PBEsol gives Ar substituting for Al in Al₃Sc (scandium trialuminide) (No. 221) (remark: not checked against measurements) a formation energy relative to that of Ar's most stable site (extreme Al-rich limit, where a native defect costs no energy) of 2.11 eV, a formation energy relative to that of Ar's most stable site (extreme Sc-rich limit, where a native defect costs no energy) of 0.00 eV and a formation energy relative to that of Ar's most stable site (chemical potentials midway between their two extremes) of 0.42 eV.